DFT results

triclinic Cu$_7$GaAl$_4$ (P$\bar{1}$), neutral Ga antisite on the Al site (GaAl) (next to 4 Al and 8 Cu), supercell of 24 atoms by HSE06 -> density of states within about 0.4 eV of the Fermi level 0.183 states/eV per atom
tetragonal Pd$_5$Cu$_4$ (I4/mmm), (101) facet, 13.4 Å slab by WC -> density of states within about 0.2 eV of the Fermi level 0.905 states/eV per atom
orthorhombic lithium thioindate (LiInS$_2$) (Pna2$_1$), (100) facet, 10.3 Å slab by PBEsol -> surface energy 0.54 J/m²
LiCu3MnS4 (P-43m), neutral Li-on-Mn antisite, 36-atom cell, from the pure elements by SevenNet-0 (machine-learned potential) -> formation energy -0.13 eV
MgZn4Te5 (I-4m2), Cd substituting for Zn (site 1 of 2), 1 in 12 by HSE06 -> computed widest gap near the Fermi level 2.270 eV, computed gap between filled and empty levels 2.270 eV
rhombohedral CaYSeS (R3m), neutral Y interstitial (Y$_{\mathrm{i}}$), relative to the pure elements, supercell of 28 atoms by optB88-vdW (remark: doubtful: it includes the strain energy of another functional's geometry) -> formation energy 5.12 eV
tetragonal BaBiS$_2$F (P4/nmm), (101) facet, 11.8 Å slab by HISS -> ionization energy 4.89 eV
Ca5LaAg4Ga2 (I4mm), far pair by TM (remark: doubtful: it includes the strain energy of another functional's geometry) -> interaction energy of the pair (negative for attraction) -0.298 eV
monoclinic K$_2$CaBr$_4$ (C2/m), (100) facet, 6.1 Å slab by N12-SX -> computed smallest direct gap 5.195 eV
monoclinic WTi$_2$SnS$_8$ (C2/m), neutral W interstitial (W$_{\mathrm{i}}$), relative to the pure elements, supercell of 36 atoms by r2SCAN+SOC (remark: doubtful: it includes the strain energy of another functional's geometry) -> formation energy 0.93 eV
tetragonal BeCu$_2$I$_4$ (I$\bar{4}$2m), (101) facet, 15.8 Å slab by r2SCAN+D4 -> electron affinity 2.37 eV
tetragonal CaPt$_2$Ga$_2$ (P4/nmm), (100) facet, 4.1 Å slab by HISS+SOC -> work function 3.78 eV
trigonal Sn$_5$Ge$_2$Si$_5$ (P3m1), neutral Si antisite on the Ge site (SiGe) (site 2 of 2), relative to the pure elements, supercell of 36 atoms by r2SCAN -> formation energy 0.13 eV
Mg4CuGa (C2/c), neutral Cu-on-Ga antisite, 24-atom cell, from the pure elements by GAM (remark: doubtful: it includes the strain energy of another functional's geometry) -> formation energy 0.28 eV
CoTeS2 (R-3m), neutral Co-on-S antisite, 28-atom cell, from the pure elements by r2SCAN -> formation energy 2.35 eV
tetragonal TiSiC$_2$ (P$\bar{4}$m2), (100) facet, 14.3 Å slab by PBEsol -> computed band gap 0.51 eV